Computed values

Q: What does r²SCAN+D3(BJ) give for Ga7AlS8 [P3m1] (-0.5% uniaxial strain along [11-20])?
A: The energy relative to the unstrained cell is 0.194 meV/atom and the uniaxial stress, positive in tension is -0.580 GPa.

Task: estimate the SevenNet-0+D3(BJ) (machine-learned potential) result for CaGeP2 [I-42d, tetragonal] (remark: doubtful: it relaxed to a cell whose proportions differ from the given one's by over 8%).
Answer: volume 21.2 Å³/atom